First-principles data

At the MACE-MPA-0 (machine-learned potential) level, Li2AuAlAs2 (R3m, rhombohedral) shows a formation energy per atom of -0.44 eV per atom.
According to r²SCAN, Cu2PdSn (P21/m) has a formation energy per atom of -0.18 eV per atom.